DFT results

rVV10 gives Se substituting for Te (site 2 of 5) in Pt4S3Te5 (P3m1) (1 in 20) an electronic density of states near the Fermi level (within about 0.4 eV) of 0.391 states/eV per atom.
MVS predicts that P_C (next to 5 Al) in Zr2Al4C5 (#166) (with 20% phosphorus) has an electronic density of states near the Fermi level (within about 0.4 eV) of 0.123 states/eV per atom.
hybrid DFT (HSE06) predicts that Pd_i^{0} in Ga4Pd3IrLa2 (#115) (30-atom simulation cell) has an electronic density of states near the Fermi level (within about 0.4 eV) of 0.467 states/eV per atom.
DFT-PBEsol gives InZnCo2Ir2Hf2 (#115) an electronic density of states near the Fermi level (within about 0.4 eV) of 0.438 states/eV per atom, a spin polarization near the Fermi level of 28.68 % and a largest on-site spin moment of 0.619 Bohr magnetons.
DFT (r2SCAN) predicts that a neutral Ge vacancy in Hf5Ge3N (P63/mcm) (36-atom cell) has an electronic density of states near the Fermi level (within about 0.4 eV) of 0.431 states/eV per atom.
DFT (r2SCAN) predicts that V_Sc^{0} (site 2 of 3) in Sc5AsSe4 (#71) (30-atom simulation cell) has an electronic density of states near the Fermi level (within about 0.4 eV) of 0.491 states/eV per atom.
hybrid DFT (HSE06) gives Nb_Mo (site 3 of 5) in Mo14WTa (#123) (site fraction 1/28) an electronic density of states near the Fermi level (within about 0.4 eV) of 0.397 states/eV per atom.
hybrid DFT (HSE06) predicts that Hf_Ta in AlCoIrTa (#99) (site fraction 1/8) has an electronic density of states near the Fermi level (within about 0.4 eV) of 0.411 states/eV per atom.